Simulation summary

When CuPS₃ (No. 136) is calculated with DFT-LDA, the volume is 19 Å³/atom.
We ran AM05 on MgScGa2 (P4/mmm) and found that its formation energy is -0.5 eV/atom.
When Sr₃Ca₃Ga₄As₈ (No. 5) is calculated with HSE, the theoretical band gap is 1.3 eV.
We ran r²SCAN on InAlTe₂ (No. 140) and found that its lowest optical phonon at the zone centre (negative if imaginary) is -34.60 cm⁻¹.
When Pt₄NbV₃ (No. 139) is calculated with PET-MAD-S 1.6 (machine-learned potential), the lowest optical phonon at the zone centre (negative if imaginary) is 78.53 cm⁻¹.
We ran GGA-PBEsol on NbTiGe (No. 189) and found that its elastic constant C44 is 103.2 GPa, its Poisson's ratio (Hill average) is 0.291, its longitudinal speed of sound in a polycrystal is 6.226 km/s, its transverse speed of sound in a polycrystal is 3.380 km/s and its elastic Debye temperature is 444.8 K.
We ran GGA-PBEsol on Mg2PdAg (Fm-3m) and found that its density of states within about 0.2 eV of the Fermi level is 0.328 states/eV per atom, its mean Fermi velocity is 10.89 10⁵ m/s, its shear modulus (Hill average) is 31.95 GPa, its Young's modulus (Hill average) is 85.52 GPa, its elastic constant C11 is 105.2 GPa and its elastic constant C12 is 79.82 GPa.
We ran optB88-vdW on Ir₂CoAl₃ (No. 123) and found that its formation energy is -0.9 eV/atom.
When ZrHf₂S₂Se₄ (No. 5) is calculated with rVV10, the volume is 25 Å³/atom.
We ran SevenNet-l3i5 (machine-learned potential) on Au₂In₂SnSb (No. 160) and found that its formation energy is -0.1 eV/atom.
We ran HSE on TaMoVCrC₂ (No. 99) and found that its theoretical band gap is 0.0 eV.
We ran GGA-PBEsol on Ru₂RhNi (No. 10) and found that its volume is 13 Å³/atom.
We ran PET-OMAD-S (machine-learned potential) on Mo₄AlSnC₂ (No. 187) and found that its lowest optical phonon at the zone centre (negative if imaginary) is 58.58 cm⁻¹.
We ran DD-r²SCANH on Ba₂GaO₃Br (No. 129) and found that its theoretical band gap is 4.4 eV.
We ran GGA-PBEsol on Sc₂ZrIn (No. 123) ((001) in-plane biaxial strain of +2%) and found that its volume is 23 Å³/atom.
When MgPb₂Se₃ (No. 164) ((0001) in-plane biaxial strain of -2.4%) is calculated with GGA-PBEsol (remark: without LO-TO splitting), the highest zone-center phonon is 238 cm-1.